Calculations on one impact of a neutral 8 eV He atom on bare W(100) slab (incident along the normal, on a line that passes 1.46 Å from W at the top and 1.59 Å from W at the top, slab at 0 K) with r²SCAN molecular dynamics (remark: one trajectory, not a mean) yield an E_kin of the remaining atoms at the final time step (119 fs) of 0.33 eV, a ΔPE at the last time step (119 fs) of 0.37 eV and an E_diss (damping into the surrounding solid, end of the 119 fs run) of 0.04 eV. With r²SCAN, we obtain for an In atom (with a share of the trapped electrons; neighbours O at 2.23, 2.24 and 2.33 Å; nearest metal Zn at 3.00 Å; 2.3 Å from the defect) at an O vacancy holding one H (charge -1; as H on metal; the missing O was bonded to 3 In and 1 Ga; nearest metals Ga at 2.3 Å, In at 2.3 Å, In at 2.4 Å, In at 2.5 Å and Zn at 3.1 Å) in amorphous In-Ga-Zn oxide (In:Ga:Zn = 1:2:1) (remark: such values missed their lab check, which had only other elements; a learned potential made the glass; it may ionize in a larger cell; metals trap two of the electrons, and in HSE06 such forms are almost never as stable as charge +1; includes a lasting rearrangement of the glass) a C_Q (e²qQ/h) of ¹¹⁵In of -274 MHz and a quadrupolar asymmetry of 0.73.